Calculated properties

* orthorhombic GeTiCSn (space group Pmm2), +0.5% biaxial strain in the (001) plane: PET-OMAD-S (machine-learned potential) strain energy 0.175 meV/atom, average in-plane stress (tensile positive) 0.263 GPa
* rhombohedral ordered Sn0.2Si0.8C (space group R3m), +3% biaxial strain in the (0001) plane, other dimensions held: PET-OMAD-S+D3(BJ) (machine-learned potential) strain energy 30.30 meV/atom, average in-plane stress (tensile positive) 13.54 GPa
* InGaN2 (space group P-4m2), +1% biaxial strain in the (001) plane: DFT (PBEsol) strain energy 1.515 meV/atom, average in-plane stress (tensile positive) 1.802 GPa
* trigonal Al3P2As (space group P3m1), -1% uniaxial strain along [0001]: DFT (PBE) strain energy 0.974 meV/atom, uniaxial stress (+ tensile, − compressive) -1.446 GPa
* tetragonal barium calcium tungstate (space group I4/m), -4.5% biaxial strain in the (110) plane, other dimensions held: PET-OMAD-S (machine-learned potential) strain energy 64.18 meV/atom, average in-plane stress (tensile positive) -17.82 GPa
* rhombohedral Zr3Si3N8 (space group R3), +1% uniaxial strain along [0001]: MACE-MPA-0+D3(BJ) (machine-learned potential) strain energy 0.826 meV/atom, uniaxial stress (+ tensile, − compressive) 2.259 GPa
* Cu3In2AlO6 (space group C2/m), -1% uniaxial strain along [100]: DFT (PBEsol) strain energy 1.004 meV/atom, uniaxial stress (+ tensile, − compressive) -2.462 GPa
* orthorhombic Sn3AlV12 (space group Pmmm), +2.25% biaxial strain in the (100) plane, other dimensions held: r2SCAN meta-GGA strain energy 15.74 meV/atom, average in-plane stress (tensile positive) 7.453 GPa
* trigonal Si3H (space group P-3m1), +2% biaxial strain in the (0001) plane, other dimensions held: rev-vdW-DF2 strain energy 8.280 meV/atom, average in-plane stress (tensile positive) 3.587 GPa
* cinnabar-phase cadmium telluride, -3% biaxial strain in the (10-10) plane: DFT (PBE) (remark: doubtful) strain energy 12.72 meV/atom
* tetragonal WTeMo2O12 (space group I4mm), +3% biaxial strain in the (001) plane, other dimensions held: SevenNet-l3i5 (machine-learned potential) strain energy 37.34 meV/atom, average in-plane stress (tensile positive) 12.91 GPa
* orthorhombic ordered Ta0.25Nb0.75As0.25P0.75 (space group Pmm2), +1.5% uniaxial strain along [100]: MACE-MPA-0 (machine-learned potential) strain energy 3.002 meV/atom, uniaxial stress (+ tensile, − compressive) 3.972 GPa
* orthorhombic ordered Ba0.5Ca0.5TiO3 (space group Imm2), -3% uniaxial strain along [100], other dimensions held: SevenNet-0 (machine-learned potential) strain energy 8.193 meV/atom, uniaxial stress (+ tensile, − compressive) -7.040 GPa
* GaAl6As6Sb (space group R3m), -1% biaxial strain in the (0001) plane: GFN1-xTB (tight binding) strain energy 1.792 meV/atom, average in-plane stress (tensile positive) -1.296 GPa
* Si (space group I-43m), +1.2% uniaxial strain along [001]: SevenNet-l3i5 (machine-learned potential) strain energy 0.946 meV/atom, uniaxial stress (+ tensile, − compressive) 1.121 GPa
* tetragonal AlCoLa2O6 (space group P4/mmm), +2% biaxial strain in the (100) plane: DFT (PBE) strain energy 10.15 meV/atom, average in-plane stress (tensile positive) 7.230 GPa
* rhombohedral ordered Ge0.125Si0.875 (space group R3), +2.4% biaxial strain in the (0001) plane: GFN1-xTB (tight binding) strain energy 8.619 meV/atom, average in-plane stress (tensile positive) 2.636 GPa
* rocksalt calcium oxide (space group Fm-3m), +3% biaxial strain in the (001) plane, other dimensions held: r2SCAN+D3(BJ)-ATM strain energy 20.57 meV/atom, average in-plane stress (tensile positive) 7.377 GPa
* monoclinic Au2P3 (space group C2/m), +1.6% uniaxial strain along [010]: LAK strain energy 1.657 meV/atom, uniaxial stress (+ tensile, − compressive) 1.706 GPa
* hexagonal ordered Ge1.5Si1.5N4 (space group P-6), -1.5% biaxial strain in the (0001) plane: DFT (PBE) strain energy 7.684 meV/atom, average in-plane stress (tensile positive) -6.979 GPa
* monoclinic molybdenum sulfide selenide (space group C2/m), +1% biaxial strain in the (100) plane: PBE+D3(BJ) strain energy 2.617 meV/atom, average in-plane stress (tensile positive) 2.395 GPa
* defect chalcopyrite cadmium gallium selenide, +1.5% biaxial strain in the (001) plane: r2SCAN meta-GGA strain energy 1.493 meV/atom, average in-plane stress (tensile positive) 0.605 GPa
* LiScS2 (space group P3m1), +1% biaxial strain in the (0001) plane: PBE+D3(BJ) strain energy 0.884 meV/atom, average in-plane stress (tensile positive) 0.773 GPa
* monoclinic LuScLa2O6 (space group Pm), -0.5% uniaxial strain along [001]: CHGNet 0.3.0 (machine-learned potential) strain energy 0.095 meV/atom, uniaxial stress (+ tensile, − compressive) -0.431 GPa